[r²SCAN+rVV10] amorphous Si3N4 surface with 4.3 NH2 nm⁻² and 4.3 NH nm⁻², reaction [CHO2]* + Hf(NMe2)4 → NMe2* + [CHO2]Hf(NMe2)3 (Hf(NMe2)4 = tetrakis(dimethylamido)hafnium) at a full inhibitor layer of HCOOH (bound by HCOOH + NH2* → CHO2* + NH3; 4.3 per nm²), 1.16 nm² cell (remark: not checked against measurements; an unconfirmed saddle; its edge-sharing tetrahedra may be unusually reactive; one patch of a glass that a learned potential made; other bonds change too; the slab has a lower form): apparent barrier (transition state vs. separated reactants) = -0.32 eV, surface reaction barrier starting from the adsorbed state = 0.71 eV